- amorphous In-Ga-Zn oxide (In:Ga:Zn = 3:1:1), O atom (bonded to 3 In and 1 Zn; 3.71 Å from the defect) at interstitial H (charge +1; as a hydroxyl; nearest metals In at 2.6 Å, Ga at 2.7 Å, In at 2.7 Å, In at 2.9 Å and In at 3.0 Å): r²SCAN (remark: such values missed their lab check; a learned potential made the glass; the sign means little, as η is near 1) ¹⁷O QCC (C_Q) 2.25 MHz, electric field gradient asymmetry parameter 0.92
- amorphous ternary oxide containing gallium and zinc in a mole ratio of 2 to 1, O atom (bonded to 3 Ga; 3.63 Å from the defect) at interstitial H (charge +1; as a hydroxyl; nearest metals Ga at 2.4 Å, Zn at 2.4 Å, Ga at 2.6 Å, Ga at 3.1 Å and Ga at 3.3 Å): r²SCAN (remark: such values missed their lab check; a learned potential made the glass) ¹⁷O QCC (C_Q) 5.50 MHz, electric field gradient asymmetry parameter 0.36